Calculated properties

According to HSE, Rb2CdBr2F2 (I4/mmm) has a calculated band gap of 4.6 eV.
At the evGW0 level, Y2Ti3O7S2 (Cmc21) shows a calculated band gap of 3.1 eV.
According to HSE, Ir2(SO4)3 (P21/c) has a calculated band gap of 3.8 eV.
At the HSE level, Rb4SeS (P4/mmm) shows a calculated band gap of 2.8 eV.
At the HSE level, Sr2MgGeO5 (Ima2) shows a calculated band gap of 2.9 eV.
At the DD-RSH-CAM with spin-orbit coupling level, In3AlN4 (Pmn21) shows a calculated band gap of 1.8 eV.
According to HSE, Ti8CN2 (C2/m) has a calculated band gap of 0.0 eV.
According to HSE, Na3Al2H6F3 (P63/m) has a calculated band gap of 5.2 eV.
According to HSE, PtTh2N2 (P-3m1) has a calculated band gap of 1.0 eV.
According to an optimally tuned hybrid with spin-orbit coupling, Mg3SiTe (P63mc) has a calculated band gap of 1.2 eV.
At the HSE level, In4SbAsP2 (C2) shows a calculated band gap of 0.8 eV.
According to HSE, CaMgAlPN4 (P31) has a calculated band gap of 4.5 eV.
At the r²SCAN level, Lu15Co19Ni14 (R3m) shows a calculated band gap of 0.0 eV.
According to HSE, CuCdGeO4 (Imma) has a calculated band gap of 2.7 eV.
At the r2SCANh level, La8Ti7IrNb7MoO48 (P1) shows a calculated band gap of 2.1 eV.
At the HSE level, V3(PO4)2 (P4332) shows a calculated band gap of 3.8 eV.
According to HSE, CsKAgNbS4 (C2/c) has a calculated band gap of 3.1 eV.
At the r²SCAN level, CoRhGa2 (P4/mmm) shows a calculated band gap of 0.0 eV.
At the r2SCAN+rVV10 level, Ga2Al4Sb3As3 (P-4m2) shows a calculated band gap of 0.9 eV.
According to G0W0 with spin-orbit coupling, Sr2Bi2HfTa2O12 (Pc) has a calculated band gap of 4.1 eV.
At the HSE level, PbHf6O13 (P-1) shows a calculated band gap of 4.0 eV.
At the HSE level, Y3Sc2Ga3O12 (Ibca) shows a calculated band gap of 5.8 eV.
At the HSE level, Bi23MoSbAs7Se24 (Cm) shows a calculated band gap of 0.5 eV.
At the r2SCANh level, Ga15Sn8IrO40 (Pm) shows a calculated band gap of 1.5 eV.
According to HSE, Mn5FeCr6N12 (P4/mmm) has a calculated band gap of 0.0 eV.
According to r²SCAN, Ra3AcHf2Zr2O12 (Pn-3m) has a calculated band gap of 0.0 eV.
According to HSE, Mg38GeO40 (P1) has a calculated band gap of 6.0 eV.
According to r2SCAN+D4, La3GeTe2 (Immm) has a calculated band gap of 0.0 eV.
At the r2SCAN+rVV10 level, MoHg7As6P6O (P1) shows a calculated band gap of 0.5 eV.
According to r²SCAN, CoNiGe2 (Pmn21) has a calculated band gap of 0.0 eV.
At the HSE level, Na3Sc2V3O12 garnet shows a calculated band gap of 4.8 eV.
At the HSE level, Ba11Sb4Te5 (Cc) shows a calculated band gap of 1.4 eV.